First-principles data

## Hf2ZnGe4 (space group Cmcm)
r2SCAN results
average interband dielectric loss factor ε″ over the 800–2500 nm band: 39

## La3IrPt2 (space group C2/m)
r2SCAN results
average interband dielectric loss factor ε″ over the 800–2500 nm band: 21